Calculated properties

1. one Ge-for-Si substitution 5.6 Å deep in ZrSi<sub>2</sub>(021) with Si termination, axes c < a < b: RPBE on rescaled rev-vdW-DF2 geometries (remark: the same calculation in rev-vdW-DF2 missed its lab check on pure metals) Ge_Si defect formation energy with chemical potentials from solid Ge and solid Si 0.22 eV
2. hcp Ru, Hf at a substitutional site (Hf<sub>Ru</sub>): PBEsol (remark: this method missed its lab check) ΔE^f (hydrostatic, ΔV/V<sub>0</sub> = -1.5%) 196 meV, ΔE^f (hydrostatic, ΔV/V<sub>0</sub> = +1.5%) -193 meV, E<sub>f</sub>(ε) − E<sub>f</sub>(0) for biaxial strain ε = -2% in the (001) plane 310 meV, E<sub>f</sub>(ε) − E<sub>f</sub>(0) for biaxial strain ε = +2% in the (001) plane -296 meV, ΔE^f (σ ∥ [100], ε = -1%) 54 meV, ΔE^f (σ ∥ [100], ε = +1%) -56 meV
3. CF<sub>4</sub> adsorbed on Si(110)-(1×1)-H with monolayer H termination of the top Si atoms, associative (non-dissociative) adsorption at 0.80 nm⁻²: RPBE-D3//r2SCAN+rVV10 (remark: not checked against measurements) adsorption energy E<sub>ads</sub> (negative = exothermic) -0.09 eV
4. 4H-SiC, Co substituting for C (Co<sub>C</sub>), at the 2a Wyckoff position with 4 Si nearest neighbours, average distance 1.89 Å: r2SCAN with HSE06 band edges (remark: a charge may not be stable; such peaks were too low in GaN; this method missed its lab check on levels) emission maximum assuming radiative hole capture by a center of charge 0 1.75 eV
5. CuAl2 (space group I4/mcm), Ti migration by the vacancy mechanism, on Al's site, paired with a vacancy of Al: RPBE on r2SCAN geometries (remark: the same calculation in r2SCAN missed its lab check) extrinsic diffusion activation energy (fixed vacancy concentration) 0.60 eV
6. first transition state in the aqueous cleavage of the Si-O bond of Si(OPO(OH)2)(OSiH3)2-OSiH3 (a cluster model of SiO2) by OH⁻, 3 further explicit waters, etchant at 1 mol/L, associative path; at this point: Si-O forms and H transfer: B3LYP-D4/C-PCM Si(central)–O(leaving) bond length 1.746 Å, imaginary frequency magnitude 718 cm^-1, length of the forming Si–O bond 1.870 Å, bond angle between the attacking and departing groups 179 deg
7. m-HfO<sub>2</sub>, F substituting for O (F<sub>O</sub>), lowest-energy configuration for each charge state: DD-r2SCAN (remark: not checked against measurements) defect relaxation volume for q = 0 3.0 Å^3
8. B20 CoSi (space group P2<sub>1</sub>3, cubic), Sb substituting for Co (Sb<sub>Co</sub>): PBEsol (remark: not checked against measurements) lowest principal elastic dipole moment (positive sign: defect expands the lattice) 22.6 eV, intermediate eigenvalue of the elastic dipole tensor (positive for lattice expansion) 22.6 eV, largest principal value of the elastic dipole tensor (positive for lattice expansion) 27.1 eV
9. pair of neutral O and Ag atoms in vacuum, spin-polarized (unrestricted), lowest state found: scalar-relativistic r2SCAN net number of unpaired spins at a separation of 1.1 Å 1, net number of unpaired spins at a separation of 1.2 Å 1, net number of unpaired spins at a separation of 1.3 Å 1, net number of unpaired spins at a separation of 1.4 Å 1, net number of unpaired spins at a separation of 1.5 Å 1, net number of unpaired spins at a separation of 1.6 Å 1
10. amorphous InGaZnO4 of low density (4.75 g/cm³), In atom (bonded to 5 O; 2.88 Å from the defect) at an O vacancy (charge +2; the missing O was bonded to 3 In; nearest metals In at 2.4 Å, In at 2.6 Å, In at 2.9 Å, Zn at 3.1 Å and In at 4.0 Å): LAK on r2SCAN geometries (remark: such values missed their lab check, which had only other elements; a learned potential made the glass) ¹¹⁵In quadrupole coupling C_Q (eQV_zz/h) 406 MHz
11. TiN(111), with a full layer of O in the places of the next N, and H on one O in three, C atom (bonded to 2 H, C and Al; one of 3 alike) of intact adsorbed AlEt3, coverage 1.08 per nm²: r2SCAN ΔSCF on r2SCAN+rVV10 geometries (remark: not checked against measurements; an idealized termination) initial-state part of the C 1s shift (relative to C bonded to 2 H, C and Al in gaseous AlEt3, after adding the adsorbate-free surface's work function) -0.88 eV
12. GaAs(110), with one OH on each top Ga and one H on each top As, etch step *Ga + *OH + HF(g) → *Ga-F + H2O(g) (HF turning OH into H2O), cell area 1.35 nm²: HSE06-D3(BJ)//r2SCAN+rVV10 (remark: not checked against measurements; the surface is metastable, as it has a lower form) E<sub>a</sub> from the adsorbed state 0.41 eV, apparent activation barrier relative to the separated reactants -0.44 eV, E<sub>TS</sub> − E<sub>products</sub>(ads) 0.38 eV, highest overall barrier between any state and a later state, with the desorption step counted 0.50 eV
13. O vacancy with added N near the amorphous Al<sub>2</sub>O<sub>3</sub>/amorphous InGaZnO<sub>4</sub> interface, in the amorphous InGaZnO<sub>4</sub>, 2.5 Å away from interface 2: TASK (remark: one site in one model; a metastable level in HSE06; includes a wider rearrangement of the stack; the same calculation in HSE06 missed its lab check) Fermi level above the amorphous InGaZnO<sub>4</sub> VBM at which charge states +2 and +1 have equal formation energy 1.33 eV, Fermi level above the amorphous InGaZnO<sub>4</sub> VBM at which charge states +1 and 0 have equal formation energy 1.13 eV
14. a-In–Ga–Zn–O with cation ratio In:Ga:Zn = 10:1:1, O atom (bonded to 3 In and 1 Ga; 3.41 Å from the defect) at an O vacancy (charge 0; the missing O was bonded to 4 In; nearest metals In at 2.0 Å, In at 2.0 Å, In at 2.5 Å, In at 3.0 Å and Zn at 3.4 Å): r²SCAN (remark: such values missed their lab check; a learned potential made the glass; it may ionize in a larger cell) electric quadrupole coupling constant C_Q of the O-17 nucleus 1.90 MHz, η (EFG) 0.87
15. the gas-phase dissociation InEtCl2 → InCl2 + C2H5: CCSD(T)//ωB97X-D3(BJ) (remark: not checked against measurements) bond dissociation energy at 0 K 2.54 eV
16. ScPdSi (space group Pnma), r2SCAN structure, axes b < a < c: HSE06 + Boltzmann transport with a constant mean free path (remark: the same calculation in r2SCAN missed its lab check; so anisotropic that a polycrystal's value can lie far from the mean) ordinary R<sub>H</sub> (B ∥ a, B → 0, 295 K) 2.73 ×10⁻¹⁰ m³/C, normal Hall coefficient at 295 K (low field along b, negative for n-type conduction) 4.57 ×10⁻¹⁰ m³/C, R<sub>H</sub> (ordinary, B → 0, B ∥ c, T = 295 K, negative if electron-like) 3.09 ×10⁻¹⁰ m³/C, directionally averaged low-field Hall coefficient R<sub>0</sub> at T = 295 K 3.46 ×10⁻¹⁰ m³/C
17. bare Mo(110) surface, reaction Si(OH)(OtBu)3 → C12H27O4Si* + H* (by O-H scission; Si(OH)(OtBu)3 = tris(tert-butoxy)(hydroxy)silane), in-plane cell area 1.12 nm², pressure of the gas 10 Pa: transition-state theory on optB88-vdW//r2SCAN+rVV10 (remark: r2SCAN+rVV10 missed its lab check on sticking probabilities; crowded by its periodic images; with estimated vibrations) log10 of the rate constant of the reverse reaction in s⁻¹ at 250 °C -5.5, log10 of the probability of reaction per gas-surface collision at 250 °C 0.0
18. aqueous cleavage of the Hf-O bond of Hf(OH)3-OTi(OH)3 (a cluster model of doped or mixed HfO2) by HCl, with 3 extra waters treated explicitly, 1 mol L⁻¹ preassembled etchant, metal first coordinates the incoming group: ωB97M-V/SMD//B3LYP-D4 (remark: this method missed its lab check; includes the metal's uptake of water; the metal may hold too few waters; forms with a further bridge, which can be much lower, were left out) electronic energy ΔE of the product complex referenced to the free reactants -129.0 kJ mol⁻¹
19. a-Si<sub>3</sub>N<sub>4</sub> surface bearing 4.3 NH<sub>2</sub> groups and 4.3 NH groups per nm², bis(cyclopentadienyl)ruthenium adsorbed on a full inhibitor layer of acetylacetone (enol) (bound by Hacac + NH2* → C5H7O2* + NH3; 3.4 per nm²), in-plane cell area 1.16 nm², pressure of the gas 10 Pa: transition-state theory on ωB97M-V//r2SCAN+rVV10 (remark: not checked against measurements; one patch of a glass that a learned potential made; the slab has a lower form; with estimated vibrations) log10 of the equilibrium site occupancy (fraction of sites) by the intact molecule at 250 °C, neglecting reactions -6.2
20. O-deficient, Ga-doped monoclinic Hf<sub>0.5</sub>Zr<sub>0.5</sub>O<sub>2</sub> (P21/c), 18.8% of cation sites holding Ga and 4.69% of O sites empty for charge neutrality, 0 GPa, Hf<sub>13</sub>Zr<sub>13</sub>Ga<sub>6</sub>O<sub>61</sub> quasirandom supercell, single configuration: HSE06 on r2SCAN+rVV10 geometries (remark: not checked against measurements) shift of the highest occupied level from its position in the polar Pca2_1 phase, using anion alignment 0.03 eV, ΔE<sub>C</sub> relative to the polar Pca21 phase (aligned at the anions) 0.04 eV
21. the gas-phase dissociation WCl2Br3 → WClBr3 + Cl: r2SCAN-D4//ωB97X-D3(BJ) (remark: not checked against measurements) bond dissociation energy at 0 K 2.84 eV
22. MoO(NH)(OH)Cl adsorbed on Mo/N-terminated β-Mo2N(001): rev-vdW-DF2 nitrogen–hydrogen bond length in the adsorbate 1.02 Å, d<sub>max</sub>(Mo-O) within the adsorbate 2.10 Å, oxygen–hydrogen bond length in the adsorbate 0.98 Å
23. a free-standing (111) film of 5 cation layers cut from polar orthorhombic (Pca21) ZrO2, polar axis c, with 1 × (OH⁻ added on the positive face and H⁺ added on the negative face) per 46 Å² cell: r2SCAN+rVV10 (remark: not checked against measurements) effective co-ordination number of cation layer 1, counting inwards from the face with positive bound polarisation charge 6.0, effective co-ordination number of cation layer 2, counting inwards from the face with positive bound polarisation charge 6.7, effective co-ordination number of cation layer 3, counting inwards from the face with positive bound polarisation charge 6.8, effective co-ordination number of cation layer 4, counting inwards from the face with positive bound polarisation charge 6.7, effective co-ordination number of cation layer 5, counting inwards from the face with positive bound polarisation charge 5.8
24. gas-phase reaction AlH3(NH3) → AlH3 + NH3: a collision-limit estimate on ωB97M-V//PBE0-D3(BJ) (remark: not checked against measurements) upper limit of log10 k∞ (k∞ in s⁻¹) at 200 °C 4.4, upper limit of log10 k∞ (k∞ in s⁻¹) at 300 °C 6.5, upper limit of log10 k∞ (k∞ in s⁻¹) at 400 °C 8.0
25. aqueous C2H10N2²⁺, singlet, protonated at amine N ×2; ligand, in any protonation state: ethylenediamine: B3LYP-D4/C-PCM with 12 explicit outer waters (remark: a structure keeps a stray imaginary mode) mean H-bond count with outer waters (solute as donor) 5, mean count of accepted hydrogen bonds from outer-sphere water 0.0
26. gaseous Fe(CO)3(SMe2), name: tricarbonyl(dimethyl sulfide)iron: r2SCAN-D4//ωB97X-D3(BJ) (remark: not checked against measurements) negative-ion vertical detachment energy 2.02 eV
27. gaseous Hf(CH2SiMe3)(NMe2)3: PBE0-D3(BJ) dipole moment 1.82 D, ε<sub>HOMO</sub> -6.13 eV, theoretical HOMO–LUMO gap 5.79 eV, zero-point vibrational energy 998.1 kJ mol⁻¹, standard molar entropy S°_m(298 K) 714 J/(mol K), strongest IR band position (harmonic) 2970 cm^-1
28. a free-standing (011) film of 8 cation layers cut from polar orthorhombic (Pca21) Hf0.5Zr0.5O2, polar axis c, Hf and Zr in alternate planes, with 3 HF taken up on each face per 37 Å² cell: r2SCAN+rVV10 (remark: not checked against measurements) cation layer 1–2 spacing (numbering from the +P face) 1.652 Å, cation layer 2–3 spacing (numbering from the +P face) 1.838 Å, cation layer 3–4 spacing (numbering from the +P face) 1.784 Å, cation layer 4–5 spacing (numbering from the +P face) 1.828 Å, cation layer 5–6 spacing (numbering from the +P face) 1.763 Å, cation layer 6–7 spacing (numbering from the +P face) 1.809 Å
29. amorphous SiOCN with 11% H (modelled as Si40O40N18C10H14), reaction Si-N + NH3 → Si-NH2 + H-N of one molecule with one Si-N bond, at one 1.77 Å bond picked as typical, with the attacked Si bonded to 1 O and 3 N, and the leaving N to 3 Si at angles of 119° and 122° to the bond, with the molecule beside it, before it reacts: r2SCAN+rVV10 (remark: the glass is a bond-switching model) net atomic charge on the attacked Si (Bader) 3.11 e, Bader effective charge of the departing N atom -2.30 e, QTAIM charge of the molecule's N atom -1.24 e, Bader charge of the transferred hydrogen 0.40 e
30. the Σ99 (771)[1-10] symmetric tilt grain boundary in fcc Ag: PBEsol (remark: the same calculation in r2SCAN missed its lab check; a lower structure may exist; may depend on the cell's size) grain-boundary energy, γ<sub>GB</sub> 0.433 J/m^2
31. the gas-phase dissociative electron attachment e⁻ + NiCl2(NCMe) → NiCl2⁻ + MeCN, NCMe: acetonitrile: ωB97M-V//ωB97X-D3(BJ) (remark: not checked against measurements) 0 K thermochemical threshold energy -2.05 eV
32. non-crystalline In-Zn oxide of metal composition In:Zn = 1:1, Zn atom (bonded to 4 O; 3.86 Å from the defect) at an O vacancy (charge 0; the missing O was bonded to 2 In and 1 Zn; nearest metals Zn at 1.7 Å, In at 1.7 Å, In at 2.1 Å, In at 3.2 Å and In at 3.4 Å): LAK on r2SCAN geometries (remark: such values missed their lab check; a learned potential made the glass) ⁶⁷Zn quadrupole coupling constant (C_Q) 32.1 MHz